{"formula": "Ti3VO8", "sg": "#115", "case": "at a pressure of 5 GPa", "xc": "LAK", "electronic density of states near the Fermi level (within about 0.4 eV) [states/eV per atom]": 0.219, "spin polarization near E_F [%]": 99.19, "largest atomic spin magnetic moment [μB]": 1.039}